Calculated properties

VPd5Au2 in I4/mmm; PET-OMat-S (machine-learned potential); volume 15.6 Å³ per atom